Computed values

Within PBEsol, Rh3Cu4Al5 (Cmm2) is found to have a calculated energy band gap of 0.00 eV.
Within WC, La7Ni3 (P6_3mc) (-1% (10-10) biaxial strain) is found to have a calculated energy band gap of 0.00 eV. As measured, unstrained La7Ni3 (hexagonal, P63mc) has a band gap of 0 eV (a metal, no gap).
Within AM05, zinc blende SiGe (applied [110]–[001] shear of +2.25%) is found to have a calculated energy band gap of 0.50 eV. When Si0.5Ge0.5 (alloy, amorphous) is measured, the optical gap is 1.45 eV (film, hydrogenated a-Si,Ge:H, about 50 at.% Ge, glow discharge, Tauc plot).
A two-dimensional structure of gallium nitride was studied in r2SCAN+D4, where its calculated energy band gap equals 2.77 eV.